First-principles data

1. face-centered cubic Sc: r2SCAN meta-GGA calculated band gap 0.00 eV; vs measured: Sc (P63/mmc): band gap = 0 eV (a metal, no gap)